At the r²SCAN with half a core hole level, the O atom (of those within 4 Å) whose 1s level changes most at an O vacancy (charge +2) in amorphous In-Ga-Zn oxide (In:Ga:Zn = 2:3:1) (remark: such values missed their lab check; a learned potential made the glass; some sites include a lasting rearrangement of the glass) shows a centre of gravity of the oxygen K-edge absorption spectrum in the range 528–548 eV (broadened by 1 eV, calibrated to the experimental ZnO peak), mean for the 8 sites with 2 In and 1 Ga nearest neighbours of 538.70 eV, an E_centroid (O K-edge XAS, 528–548 eV, 1 eV broadening, calibrated to expt. ZnO peak, avg. of the 5 sites bonded to 2 In + 1 Ga + 1 Zn) of 538.39 eV, a centre of gravity of the oxygen K-edge absorption spectrum in the range 528–548 eV (broadened by 1 eV, calibrated to the experimental ZnO peak), mean for the 7 sites with 1 In and 2 Ga nearest neighbours of 538.89 eV, an E_centroid (O K-edge XAS, 528–548 eV, 1 eV broadening, calibrated to expt. ZnO peak, avg. of the 4 sites bonded to 1 In + 2 Ga + 1 Zn) of 538.93 eV, an avg. O K-edge XAS ΔE_onset (36 sites, ref. same atom without defect) of -0.07 eV and a shift of the O K-edge absorption threshold with respect to the same atom in the absence of the defect, minimum across 36 sites of -1.24 eV.